First-principles data

compound  symmetry  case  method  remark  result
LiF (100) surface  -  reaction Li* + F* + Hacnac(g) → Li(acnac)* + HF(g) (acnac = 4-iminopent-2-en-2-olate) at a top Li atom (originally bonded to 5 F), 1.18 nm² cell  ωB97M-V//r2SCAN+rVV10  not checked against measurements  ligand uptake energy (negative = exothermic) 1.36 eV
loss of one I atom from adsorbed MoO2I2 to the Mo(321) surface, leaving MoO2I* and I*, at a silicon precoverage of 5.4 atoms per nm²  -  1.11 nm² cell  optB88-vdW//rev-vdW-DF2  the same calculation in rev-vdW-DF2 missed its lab check on clean surfaces' barriers; it may split as it lands  forward activation barrier from the adsorbed reactant 0.27 eV
HfN  Fm-3m  freestanding 1.17-nm-thick (111)-oriented thin film, 9 atomic layers, both faces Hf-terminated  r2SCAN meta-GGA  magnetic here, unlike the bulk, perhaps spuriously; functionals differ widely on its moments  largest atomic moment, m_max 0.35 μB; lowest site magnetic moment (largest moment taken as positive) -0.03 μB; signed sum of atomic magnetic moments in the 9-atom cell 0.68 μB
Ru(0001) + 1/4 ML O (hcp hollows, 2×2)  -  band of the bend of CH bonded to two C and Pt (the 2nd highest in wavenumber of 5 such; one mode per cell) at the reacting site after the step Pt(MeCp)Me3 → C9H15Pt* + H* (Pt(MeCp)Me3 dissociates at a C-H bond of the ring's methyl), 1.0 nm² cell  rev-vdW-DF2  such values missed their lab check in r2SCAN+rVV10; the product may have lower forms  wave number (harmonic) 1216 cm⁻¹
intermediate in the aqueous oxidation of the Si-Si bond of SiH(NH2)2-SiH3 (a cluster model of silicon-rich nitride) by HO2⁻  -  3 further explicit waters, etchant at 1 mol/L, multistep oxidation; at this point: adduct  B3LYP-D4/C-PCM  -  Si–Si_LG distance (LG: leaving group) 2.373 angstrom; Si–O bond distance (new bond) 1.904 angstrom; new bond–leaving group bond angle 85 degrees
HfZrO4  Pc  (N_O + Sc_Hf) complex, polar orthorhombic phase, Hf and Zr in alternate (001) planes, charge 0, on the O site with 2 Hf at 2.04 to 2.13 Å and 1 Zr at 2.17 Å, atom: Sc with 6 O at 2.02 to 2.26 Å and 1 N at 2.21 Å, part of the defect  PBEsol ΔSCF on r2SCAN geometries  such values missed their lab check, which had only other elements  Sc 2p core-level binding energy shift relative to substitutional Sc on the Hf site in charge state -1 -0.37 eV
Mg3CdTe4  P-43m  interstitial Ag, an ordered alloy  DD-RSH-CAM  the guest may have taken a host atom's site  shortest Ag–Te separation, defect charge -1 2.72 angstrom
clean InP(110) slab  -  O atom (bonded to C, and to In of the surface) of intact adsorbed HCOOH, coverage 0.68 per nm²  PBEsol ΔSCF on r2SCAN+rVV10 geometries  not checked against measurements; less sure, as electrons probably drifted into a level that the hole pulls down  O 1s XPS chemical shift referenced to the O atom bonded to C in the free HCOOH molecule -1.32 eV
cubic Y2O3  -  Cu_Y, on the Y site with 6 O neighbours at a mean 2.28 Å, net spin 1 μB at charge +1 and 2 μB at charge 0, in a metastable form at charge 0  HISS  the host also self-traps holes; from an extrapolated curve; such barriers missed their lab check, and real ones can be far lower  classical h⁺ capture barrier (CCD curve crossing, q_initial = 0) 0.00 eV
zinc-doped TiO2 anatase with interstitial hydrogen (1 Zn in place of Ti and 2 H_int in 16 formula units)  -  lowest arrangement found, stress-free, space group P1, the ideal anatase cell's axes a ≤ b, single domain at 0 K and fixed strain  DFT-LDA  the same calculation in r2SCAN+rVV10 missed its lab check  differential permittivity along b averaged over fields from −1 to +1 MV/cm 49.5; field-induced polarization at 1 MV/cm along the b axis, for the stiffer field polarity 4.24 μC/cm2; charged energy density for a b-axis field of 1 MV/cm with the dielectrically stiffer polarity 2.10 J/cm³; ΔPb from 0 to 1 MV/cm (E ∥ b, softer sense) 4.35 μC/cm2; energy storage density at 1 MV/cm along b, in the softer direction 2.18 J/cm³
the reaction SiH3N(CH3)2* → N(CH3)2* + SiH3* on Si-terminated tetragonal WSi2(112) precovered with 4.0 N(CH3)2 per nm²  -  1.24 nm² cell  r2SCAN+rVV10//rev-vdW-DF2  the same calculation in rev-vdW-DF2 missed its lab check on clean surfaces' barriers; only an estimate, as no saddle converged  forward activation barrier from the adsorbed reactant 1.54 eV; TS energy vs. gas-phase reactant 1.13 eV
amorphous oxide of Ga and Zn in the atomic ratio 5:1  -  Zn atom (bonded to 4 O; 3.58 Å from the defect) at an O vacancy with one H 2.8 Å away (charge -1; as H on metal; the missing O was bonded to 3 Ga; the metals nearest to the vacant site are Ga at 1.5 Å, Ga at 1.6 Å, Ga at 2.3 Å, Ga at 2.9 Å and Ga at 3.1 Å)  r2SCAN meta-GGA  not checked against measurements; a learned potential made the glass; metals trap two of the electrons; without the cell's charged background, about 0.2 eV higher per unit of positive charge; with the core hole its sign may differ  initial-state zinc 1s core-electron binding energy minus its mean value in the film without defects -0.20 eV; defect-induced initial-state shift in the Zn 1s binding energy of the same atom 0.07 eV
Cl on O's site in amorphous Ga-Zn oxide (Ga:Zn = 2:1)  -  mean over sites  HSE06 hybrid DFT  a learned potential made the glass; not checked against measurements  ΔE_rxn of O vacancy filling (½Cl2 reference, charge 0 → +1, EF = EC, negative when favored) -1.38 eV; ΔE_rxn of O vacancy filling (½Cl2 reference, charge +2 → +1, EF = EC, negative when favored) -2.40 eV
wurtzite AlN  P63mc  Li on Al's site next to O on N's site, charge 0, spin 1/2, about Cs symmetry, nucleus: N with 4 Al at 1.88 to 1.89 Å, 2.9 Å from the atom with the most spin  HSE06 hybrid DFT  -  ¹⁴N Fermi contact hyperfine constant 3.19 MHz; nitrogen-14 anisotropic hyperfine parameter (A∥ − a)/2 2.47 MHz; ¹⁴N NQCC 0.20 MHz; η 0.31; spin density integrated over the atom's Voronoi cell 0.042 electrons; s-orbital spin population in the atom's PAW sphere 0.002 electrons
single Mg adatom on 1L-MoTe2  -  -  HSE06//r2SCAN+rVV10  the same calculation in r2SCAN+rVV10 missed its lab check on barriers  hopping diffusion barrier E_hop along the lowest-barrier direction 0.041 eV
Zr  P63/mmc  F at a vacancy trap site, F next to 5 Zr  r2SCAN meta-GGA  -  nearest F–Zr separation 2.31 angstrom; F offset from the closest perfect-lattice Zr position (a vacancy) 2.23 angstrom